Simulation summary

Within PBEsol, LaLuO3 in P3m1, #156 ((0001) in-plane biaxial strain of +1%) (remark: without LO-TO splitting) is found to have an ω_max(Γ) of 517 1/cm.